{"compound": "interstitial O in amorphous In-Ga-Zn oxide (In:Ga:Zn = 2:1:3)", "system": "charge -1, with O bonded to Ga at 2.06 Å, Zn at 2.08 Å, In at 2.21 Å", "method": "r²SCAN", "remark": "a learned potential made the glass; a lower form of another sort isn't counted", "Bader charge q_Bader of that O [e]": -0.96}